| compound | system | theory | remark | result |
|---|---|---|---|---|
| Co(tmeda)Cl2 plus Si2H6 thermal ALD route to Co on Co(0001), precursor dosed first | doses: 10 Pa for 2 s then 100 Pa for 10 s, with 5 s purges, tmeda: tetramethylethylenediamine | a mean-field microkinetic model on optB88-vdW//rev-vdW-DF2 (worse than guessing on published processes) | this model missed its lab check; the model has no sink for the precursor's carbon, so any that stays limits growth; some by-products' volatility is assumed; saturation is unsure, as dense layers rebuild the surface; self-limited growth, with solid CoSi favoured | net number of Co atoms deposited per unit area per cycle at 300 °C 3.0 atoms/nm² |
| Co/Si-terminated CoSi2(110) surface dosed with Co(tmeda)Cl2 and then SiH3Cl during thermal ALD of CoSi2 | doses: 10 Pa for 2 s then 100 Pa for 10 s, with 5 s purges, tmeda: tetramethylethylenediamine | a mean-field microkinetic model on r²SCAN+rVV10//rev-vdW-DF2 (worse than guessing on published processes) | this model missed its lab check; growth from the precursor alone may be false; the model has no sink for the precursor's carbon, so any that stays limits growth; some by-products' volatility is assumed; no growth of CoSi2, with solid C favoured; that may be false, as this functional puts deposition too far uphill; not yet steady | net number of Co atoms deposited per unit area per cycle at 300 °C 0.14 atoms/nm²; net number of Si atoms deposited per unit area per cycle at 300 °C 0.28 atoms/nm² |